Computed values

Cl3IInNaRb2 (space group No. 6) was studied in r²SCAN (remark: doubtful: the cell and its end members may not have kept one structure), where its formation energy referenced to the P2/m phases of Rb2NaInI4 and Rb2NaInCl4 equals 5.078 meV atom⁻¹.